Simulation summary

Compound & Space group & Case & Theory & Remark & Surface energy [J/m2] \\
\hline
MoO(PO4) & Cc & (111) face & r²SCAN+U & - & 0.9 \\
(212) VNi2Ir surface & P4/mmm & spin-paired calculation & GGA-PBEsol & - & 2.8 \\
(100) La3Nd2Sn4 surface & P21/c & - & r²SCAN+rVV10 & - & 1.0 \\
Ba2Mn2As2O & C2/m & (001) surface & r²SCAN & - & 0.5 \\
(10-10) BaPb3O4 surface & P-62c & - & r²SCAN+rVV10 & - & 0.5 \\
Mn3TeO6 & R-3 & (0001) surface & r²SCAN+U & may be polar & 1.0 \\
BaTe3 & P-421m & (301) surface & r²SCAN & perhaps lowered by a distortion & 0.3 \\
Nb5AlC2 & Immm & (011) surface & r²SCAN & - & 2.3 \\
(031) NiSi2P3 surface & Imm2 & spin-paired calculation & r²SCAN & - & 1.0 \\
(021) Dy3Cu2Ga3 surface & Cmcm & - & r²SCAN & - & 1.4 \\
(001) Ca2TiWO6 surface & P21/c & - & r²SCAN+U+rVV10 & - & 1.5 \\
(211) LiPt2 surface & Fd-3m & - & r²SCAN & - & 1.4 \\
V5Si & Cmmm & (131) surface & r²SCAN & - & 2.5 \\
Sr2PdTl3 & Cm & (31-2) surface & r²SCAN & - & 0.6 \\
Zr2Nb3Re & R-3m & (10-11) surface & r²SCAN & - & 2.4 \\
(111) MnPt7 surface & Fm-3m & - & r²SCAN & - & 1.7 \\